DFT results

Formula	Case	Theory	Remark	Result
low-density amorphous structure of InGaZnO4 at 5.53 grams per cubic centimetre	Ga atom (bonded to 5 O at 1.83 to 2.06 Å), defect-free, quenched sample 6	LAK on r²SCAN geometries	such values missed their lab check; a learned potential made the glass	quadrupole coupling C_Q of ⁷¹Ga -16.6 MHz
amorphous In-Ga-Zn oxide (In:Ga:Zn = 2:2:1)	Ga atom (neighbours O at 1.86, 1.87 and 1.88 Å; H at 1.57 Å; nearest metal Zn at 3.14 Å; 1.57 Å from the defect) at interstitial H (charge -1; as H on metal; nearest metals Ga at 1.6 Å, Ga at 2.4 Å, Zn at 2.5 Å, Zn at 3.0 Å and In at 3.5 Å)	HSE06 on r²SCAN geometries	such values missed their lab check; a learned potential made the glass; usually not the lowest form at this charge; includes a lasting rearrangement of the glass	quadrupole coupling C_Q of ⁷¹Ga -17.4 MHz; field-gradient asymmetry η 0.70
Ga2O3 in the amorphous phase	Ga atom (bonded to 5 O; to 6 O without the defect; 2.59 Å from the defect) at interstitial H (charge -1; as H on metal; nearest metals Ga at 1.6 Å, Ga at 1.7 Å, Ga at 2.5 Å, Ga at 2.6 Å and Ga at 3.2 Å)	LAK on r²SCAN geometries	such values missed their lab check; a learned potential made the glass; usually not the lowest form at this charge	quadrupole coupling C_Q of ⁷¹Ga 16.6 MHz
amorphous In-Ga-Zn oxide (In:Ga:Zn = 2:1:1)	Ga atom (bonded to 4 O; 3.37 Å from the defect) at an O vacancy holding one H (charge +1; as H on metal; the missing O was bonded to 1 Ga and 2 Zn; nearest metals Ga at 1.9 Å, Zn at 2.0 Å, Zn at 2.8 Å, Zn at 3.0 Å and Zn at 3.3 Å)	HSE06 on r²SCAN geometries	such values missed their lab check; a learned potential made the glass	quadrupole coupling C_Q of ⁷¹Ga 10.9 MHz
amorphous mixed oxide of indium, gallium and zinc in the atomic proportions 1:1:4	Ga atom (bonded to 4 O; 3.88 Å from the defect) at interstitial H (charge -1; as H on metal; nearest metals Zn at 1.6 Å, Zn at 1.7 Å, Zn at 2.9 Å, Ga at 3.2 Å and In at 3.5 Å)	HSE06 on r²SCAN geometries	such values missed their lab check; a learned potential made the glass; usually not the lowest form at this charge; includes a lasting rearrangement of the glass	quadrupole coupling C_Q of ⁷¹Ga -15.5 MHz
amorphous mixed oxide of indium, gallium and zinc in the atomic proportions 3:1:2	Ga atom (bonded to 5 O and 1 H; to 5 O without the defect; 1.76 Å from the defect) at interstitial H (charge -1; as H on metal; nearest metals Zn at 1.7 Å, Ga at 1.8 Å, In at 2.6 Å, Ga at 3.2 Å and Zn at 3.2 Å)	r2SCAN meta-GGA	such values missed their lab check; a learned potential made the glass; usually not the lowest form at this charge	quadrupole coupling C_Q of ⁷¹Ga -11.3 MHz; field-gradient asymmetry η 0.87
amorphous In-Ga-Zn oxide (In:Ga:Zn = 1:3:2)	Ga atom (bonded to 4 O at 1.83 to 1.91 Å), defect-free, quenched sample 1	r²SCAN with semicore states	such values missed their lab check; a learned potential made the glass	quadrupole coupling C_Q of ⁷¹Ga -16.9 MHz
amorphous mixed oxide of indium, gallium and zinc in the atomic proportions 5:1:6	Ga atom (neighbours O at 1.83, 1.86 and 1.89 Å; H at 1.61 Å; nearest metal In at 3.02 Å; 1.61 Å from the defect) at an O vacancy holding two H (charge 0; as two H on metals; the missing O was bonded to 1 In, 1 Ga and 1 Zn; nearest metals Zn at 1.9 Å, Ga at 1.9 Å, In at 2.3 Å, Zn at 3.4 Å and Zn at 3.5 Å)	HSE06 on r²SCAN geometries	such values missed their lab check; a learned potential made the glass	quadrupole coupling C_Q of ⁷¹Ga -15.4 MHz; field-gradient asymmetry η 0.60
amorphous In-Ga-Zn oxide (In:Ga:Zn = 5:1:3)	Ga atom (bonded to 4 O at 1.80 to 1.86 Å), defect-free, quenched sample 2	r2SCAN meta-GGA	such values missed their lab check; a learned potential made the glass	quadrupole coupling C_Q of ⁷¹Ga 12.8 MHz; field-gradient asymmetry η 0.04
a-InGaO (In:Ga = 1:1)	Ga atom (bonded to 4 O at 1.84 to 1.90 Å) (the higher in coupling of 2 such), defect-free, quenched sample 1	r2SCAN meta-GGA	such values missed their lab check; a learned potential made the glass	quadrupole coupling C_Q of ⁷¹Ga -8.2 MHz; field-gradient asymmetry η 0.83
amorphous mixed oxide of indium, gallium and zinc in the atomic proportions 10:1:1	Ga atom (bonded to 6 O; 2.61 Å from the defect) at interstitial H (charge -1; as a hydroxyl; nearest metals In at 2.6 Å, Ga at 2.6 Å, Ga at 2.8 Å, In at 2.8 Å and In at 3.1 Å)	r2SCAN meta-GGA	such values missed their lab check; a learned potential made the glass; it may ionize in a larger cell; metals trap two of the electrons, and in HSE06 such forms are almost never as stable as charge +1; includes a lasting rearrangement of the glass; the sign means little, as η is near 1	quadrupole coupling C_Q of ⁷¹Ga -10.8 MHz; field-gradient asymmetry η 0.91
amorphous mixed oxide of indium, gallium and zinc in the atomic proportions 1:1:2	Ga atom (with a share of the trapped electrons; neighbours O at 1.83, 1.85 and 1.87 Å; nearest metal Ga at 2.56 Å; 1.56 Å from the defect) at an O vacancy (charge 0; the missing O was bonded to 1 In and 2 Ga; nearest metals Ga at 1.5 Å, Ga at 1.6 Å, In at 2.3 Å, Zn at 3.1 Å and Ga at 3.4 Å)	HSE06 on r²SCAN geometries	such values missed their lab check; a learned potential made the glass; the sign means little, as η is near 1	quadrupole coupling C_Q of ⁷¹Ga 8.6 MHz; field-gradient asymmetry η 0.97
a-InGaO (In:Ga = 3:1)	Ga atom (neighbours O at 1.82, 1.82 and 1.84 Å; H at 1.61 Å; nearest metal Ga at 2.85 Å; 1.61 Å from the defect) at an O vacancy holding one H (charge +1; as H on metal; the missing O was bonded to 1 In and 2 Ga; nearest metals Ga at 1.8 Å, Ga at 2.2 Å, In at 2.3 Å, In at 3.2 Å and Ga at 3.2 Å)	LAK on r²SCAN geometries	such values missed their lab check; a learned potential made the glass	quadrupole coupling C_Q of ⁷¹Ga 12.0 MHz; field-gradient asymmetry η 0.47
a-InGaO (In:Ga = 1:5)	Ga atom (bonded to 4 O at 1.84 to 1.94 Å), defect-free, quenched sample 2	HSE06 on r²SCAN geometries	such values missed their lab check; a learned potential made the glass	quadrupole coupling C_Q of ⁷¹Ga 13.0 MHz